Simulation summary

* cubic HfNi$_5$ [F$\bar{4}$3m, no. 216]: PBEsol theoretical band gap E$_g$ 0.00 eV
* rhombohedral GeSi$_4$ [R$\bar{3}$m, no. 166], -1.5% biaxial strain in the (0001) plane: PET-OMat-S (machine-learned potential) mean atomic volume 20.5 Å3/atom
* monoclinic Mn$_2$SeTe [P2/m, no. 10], +3% uniaxial strain along [001]: rSCAN total magnetic moment per atom 0.00 μ_B/atom
* ZrNiSi2 [Pmn21]: PBEsol first-shell Ni bond distance (max.) 2.622 Å
* trigonal C$_3$GePb$_4$ [P3m1, no. 156]: LDA (remark: doubtful: it includes the strain energy of another functional's geometry) E$_f$ 1.32 eV atom⁻¹
* rhombohedral Ge$_3$Ru$_4$Si [R3, no. 146], -1.5% biaxial strain in the (0001) plane: GW (G₀W₀@PBE) (remark: doubtful: the step to a band edge, which was taken from another method's bands, may not hold here) theoretical minimum direct band gap 0.330 eV
* NbReS$_6$W, 2D form: PBE EA 4.44 eV
* beta-magnesium hydride [Pa$\bar{3}$, no. 205]: PBEsol total energy with respect to the rutile-type structure 17.72 meV per atom
* orthorhombic NbSi$_4$Ti [Amm2, no. 38], -4.5% biaxial strain in the (001) plane: PBE unit-cell parameter a 3.433 Å, b-axis length 3.392 Å, c 14.41 Å, crystal density 5.011 g/cm^3, avg. NN distance r$_{NN}$ 2.436 Å, minimum first-shell coordination distance d$_{min}$ of Si 2.365 Å
* TaNbW2 [P2/m]: optB88-vdW DOS near E$_F$ (about ±0.2 eV) 0.676 states/eV per atom
* cobalt(II) chloride, 2D form, +0.75% uniaxial strain along a shortest lattice vector: HSE03 theoretical band gap E$_g$ 3.60 eV
* tetragonal Ba$_2$O$_6$PbZr [P4/mmm, no. 123], -3% uniaxial strain along [001]: GLLB-SC conduction-band effective mass 0.28 m_e